DFT results

At the r2SCAN meta-GGA level, H at a (11-23)[1-100] STGB in hcp Ru (interstitial site, solute coverage 1.21 atoms/nm²) shows a closest H-Ru approach of 1.83 Å, a q_Bader(H solute) of -0.18 e and a normal expansion relative to the clean grain boundary of 0.01 Å.
According to r2SCAN meta-GGA, interstitial H at the Σ9(221)[1-10] STGB in CsCl-type RuAl (GB solute coverage = 1.25 atoms nm⁻²) has a closest H-Ru approach of 1.77 Å, a closest H-Al approach of 2.01 Å, a q_Bader(H solute) of -0.37 e and a normal expansion relative to the clean grain boundary of 0.04 Å.